compound  case  theory  remark  EB(In 3d5/2) (adsorbate-free surface E_vac = 0, calibrated to one experimental line) [eV]
hydroxylated bixbyite In2O3(111) surface with 3.4 bridging OH groups per nm²  surface In atom (bonded to 4 O, and to 2 F of the adsorbate; 1.7 Å below the adsorbate-free surface's top heavy atom) beside reacted MoF6 (split into F5MoO (with O from the slab, on In) and F (on In)), at a coverage of 0.56/nm²  r2SCAN ΔSCF on r2SCAN+rVV10 geometries  its lab check passed, but had no case like this; its calibration, in a metal, may not carry over; other products may be lower  448.93